{"compound": "ordered Sc0.5In0.5N", "space_group": "Pmmn", "method": "r²SCAN", "computed energy gap [eV]": 2.2}